DFT results

Formula  Space group  Method  V/N [Å^3/atom]
Hf1 N2 W1  P-6m2, #187  GGA-PBE  11.1